HISS gives the (0001) surface of Pd3Te2 (space group R32) (10.6 Å film) (remark: doubtful: it includes the strain energy of another functional's geometry) a surface energy γ of 1.16 J/m^2. DFT (PBEsol) gives Si3C(11-20) (space group P-6m2, hexagonal) (5.1 Å thick) a surface energy γ of 0.80 J/m^2. DFT (PBEsol) predicts that the (100) surface of Cu7Al3 (space group C2/m) (19.2 Å film) has a surface energy γ of 1.78 J/m^2. r2SCAN+rVV10 gives Zr2Co3Si4(110) (space group Cmce, orthorhombic) (4.8 Å thick) (remark: doubtful: it includes the strain energy of another functional's geometry) a surface energy γ of 2.56 J/m^2.